Computed values

DFT (LDA) predicts that bismuth substituting for silicon (Bi_Si) (site 1 of 2) in MgRh2Zn3Si2 (P3m1) (substituted fraction x = 1/8) (remark: doubtful: it includes the strain energy of another functional's geometry) has a substitution energy of 2.29 eV. rev-vdW-DF2 predicts that arsenic substituting for germanium (As_Ge) (site 1 of 2) in Y8AuGe5 (I-4) (substituted fraction x = 1/10) (remark: doubtful: it includes the strain energy of another functional's geometry) has a substitution energy of -1.11 eV. DFT-r2SCAN predicts that lithium substituting for tin (Li_Sn) in IrSn2 (Fm-3m) (substituted fraction x = 1/16) has a substitution energy of 0.02 eV. MS-B86bl predicts that chromium substituting for palladium (Cr_Pd) in pyrite-type PdN2 (substituted fraction x = 1/16) (remark: doubtful: it includes the strain energy of another functional's geometry) has a substitution energy of -1.49 eV. DFT-r2SCAN predicts that Br substituting for Se in Cd2ZnSeTe2 (Cm) (1 in 6) (remark: doubtful) has a substitution energy of 1.15 eV. MACE-MPA-0+D3(BJ) (machine-learned potential) gives gallium substituting for germanium (Ga_Ge) in Bi2Ge3O9 (P63/m) (substituted fraction x = 1/6) a substitution energy of 1.10 eV. r²SCAN+D3(BJ)-ATM predicts that ruthenium substituting for silicon (Ru_Si) in β-MoSi2 (P6222) (substituted fraction x = 1/18) has a substitution energy of 2.13 eV. DFT-PBEsol gives cobalt substituting for copper (Co_Cu) (6-fold site) in Cu4GaP10 (R3m) (substituted fraction x = 1/8) a substitution energy of 0.31 eV. MS1 gives hafnium substituting for titanium (Hf_Ti) (6-fold site) in Ti3Ni4Si4 (C2/m) (substituted fraction x = 1/9) (remark: doubtful: it includes the strain energy of another functional's geometry) a substitution energy of -0.30 eV. r²SCAN+rVV10 predicts that Au substituting for Pd (next to 2 Ga, 2 In and 7 Pd) in Pd8InGa2 (Immm) (1 in 24) (remark: doubtful: it includes the strain energy of another functional's geometry) has a substitution energy of 0.11 eV. DFT-PBEsol predicts that chlorine substituting for nitrogen (Cl_N) in TaMoN (P4/nmm) (substituted fraction x = 1/8) has a substitution energy of 5.36 eV. MACE-MPA-0 (machine-learned potential) gives copper substituting for gold (Cu_Au) in LaAu2Ge2 (I4/mmm) (substituted fraction x = 1/10) a substitution energy of 0.07 eV. DFT-PBEsol predicts that S substituting for P in AcZnPO (P4/nmm) (1 in 8) (remark: doubtful) has a substitution energy of -0.48 eV. r²SCAN+D3(BJ)-ATM predicts that calcium substituting for potassium (Ca_K) in K2B2ZrO6 (R-3m) (substituted fraction x = 1/8) has a substitution energy of 0.60 eV. DFT-HSE06 gives sulfur substituting for oxygen (S_O) (next to 1 Ge and 2 Zr) in Zr2TiGeO8 (Cmmm) (substituted fraction x = 1/32) a substitution energy of 4.74 eV. AM05 predicts that iodine substituting for tellurium (I_Te) (5-fold site) in Ge2SbTe4 (P-1) (substituted fraction x = 1/20) (remark: doubtful: it includes the strain energy of another functional's geometry) has a substitution energy of -0.64 eV. PET-OMat-S+D3(BJ) (machine-learned potential) gives Ge substituting for Sb in tetradymite-type Sb2SeTe2 (R-3m) (1 in 14) a substitution energy of 0.00 eV. PET-OMat-S (machine-learned potential) predicts that Y substituting for Sr in SrAuIn2Ge (I4mm) (1 in 5) has a substitution energy of 0.68 eV. rVV10 gives I substituting for Te in CuAlSTe (Cc) (1 in 10) (remark: doubtful: it includes the strain energy of another functional's geometry) a substitution energy of 1.24 eV. r²SCAN+rVV10 predicts that molybdenum substituting for tin (Mo_Sn) in Cu3Sn (P63/mmc) (substituted fraction x = 1/6) has a substitution energy of 2.24 eV. vdW-DF-C09 gives tin substituting for aluminum (Sn_Al) (site 1 of 2) in GaAl3P4 (Pmm2) (substituted fraction x = 1/12) (remark: doubtful: it includes the strain energy of another functional's geometry) a substitution energy of 2.11 eV. MACE-MPA-0 (machine-learned potential) gives Ge substituting for Pb (next to 2 S and 4 Se) in Pb5SSe4 (I4/m) (1 in 15) a substitution energy of 0.84 eV. PET-OMat-S+D3(BJ) (machine-learned potential) gives Br substituting for Cl in Na3InCl6 (R-3) (1 in 18) a substitution energy of 0.49 eV. SevenNet-0 (machine-learned potential) predicts that gallium substituting for aluminum (Ga_Al) in AgAlSiS4 (I-4) (substituted fraction x = 1/5) has a substitution energy of 0.99 eV. SevenNet-l3i5 (machine-learned potential) gives copper substituting for gold (Cu_Au) in δ-AuSn (P63/mmc) (substituted fraction x = 1/16) a substitution energy of 0.37 eV. DFT-HSE06 gives tantalum substituting for yttrium (Ta_Y) in Mg2Y (I41/amd) (substituted fraction x = 1/8) a substitution energy of 1.98 eV. PET-MAD-S 1.6 (machine-learned potential) gives nitrogen substituting for sulfur (N_S) (site 1 of 2) in Pt2SSe2Te (Cm) (substituted fraction x = 1/6) (remark: doubtful: it includes the strain energy of another functional's geometry) a substitution energy of 3.65 eV. DFT-HSE06 predicts that Cd substituting for Mg in MgY4Ga3 (P4/mmm) (1 in 4) has a substitution energy of -0.50 eV. PET-OMat-S+D3(BJ) (machine-learned potential) predicts that cadmium substituting for indium (Cd_In) (site 3 of 3) in In3GaSe4 (P-1) (substituted fraction x = 1/12) has a substitution energy of 0.58 eV. DFT-PBEsol gives Sn substituting for Al in V3Al (Pm-3n) (1 in 8) a substitution energy of 0.06 eV. PET-OMAD-S (machine-learned potential) predicts that Pt substituting for Au (site 2 of 3) in Au3Cu (C2/m) (1 in 24) has a substitution energy of -0.06 eV. mBEEF gives calcium substituting for potassium (Ca_K) in KAuCdSe2 (P-1) (substituted fraction x = 1/6) (remark: doubtful: it includes the strain energy of another functional's geometry) a substitution energy of 0.34 eV.